First-principles data

r²SCAN predicts that an In atom (bonded to 5 O at 2.10 to 2.21 Å) in amorphous oxide with a metal composition of In:Ga:Zn = 4:1:1 (melt-quench model no. 5, without defects) (remark: such values missed their lab check, which had only other elements; a learned potential made the glass) has a quadrupole coupling C_Q of ¹¹⁵In of 166 MHz and a field-gradient asymmetry η of 0.49.

HSE06 on r2SCAN geometries predicts that an In atom (bonded to 5 O; to 6 O without the defect; 2.26 Å from the defect) at an O vacancy (charge 0; the missing O was bonded to 3 In; nearest metals In at 1.6 Å, In at 1.8 Å, In at 2.3 Å, Ga at 3.6 Å and In at 3.8 Å) in amorphous indium-gallium oxide (3:1 In:Ga) (remark: such values missed their lab check, which had only other elements; a learned potential made the glass) has a quadrupole coupling C_Q of ¹¹⁵In of 210 MHz.